Task: estimate the DFT-LDA result for the (111) facet of vacancy-ordered double perovskite Rb₂TeCl₆ [Fm-3m, cubic] (t_film = 6.1 Å).
Answer: ionization potential 6.3 eV

Q: What does PET-MAD-S 1.6 (machine-learned potential) give for InGaBAlP₄ [Pm, monoclinic]?
A: The energy of mixing ΔE_mix (reference states: InGa₂AlP₄ and InB₂AlP₄, both in space group Amm2) is 22.89 meV atom⁻¹.